Simulation summary

| compound | symmetry | system | theory | remark | result |
|---|---|---|---|---|---|
| Ti4TaRu3Cu2 | R3m | (11-20) surface, 8.7 Å film | optPBE-vdW | - | density of states within about 0.2 eV of the Fermi level 0.917 states/eV per atom |
| EuTl3 | Pm-3m, #221 | (111) slab, 8.2 Å film | EV93 | doubtful | density of states within about 0.2 eV of the Fermi level 1.130 states/eV per atom |
| SrIrZn2 | R-3m, #166 | (10-10) slab, 9.9 Å film | PBEsol | - | density of states within about 0.2 eV of the Fermi level 0.436 states/eV per atom |
| La2Pd6Al | R-3m, #166 | (0001) slab, 11.6 Å film | PBEsol | - | density of states within about 0.2 eV of the Fermi level 0.345 states/eV per atom |
| Pt4Ni3Sn | I4/mmm | (100) surface, 3.9 Å film | PBEsol | - | density of states within about 0.2 eV of the Fermi level 1.386 states/eV per atom; spin polarisation near the Fermi level -59.41 %; largest spin moment on one atom 0.765 μB |
| HfPd4In3 | I4/mmm, #139 | (100) slab, 11.6 Å film | HSE06 | - | density of states within about 0.2 eV of the Fermi level 0.350 states/eV per atom |
| Ca2Pd6Sb | C2/m, #12 | (100) slab, 9.5 Å film | HSE06 | - | density of states within about 0.2 eV of the Fermi level 0.360 states/eV per atom |
| Mg4In2N | I41/amd | (110) surface, 6.2 Å film | PBEsol | - | density of states within about 0.2 eV of the Fermi level 0.493 states/eV per atom |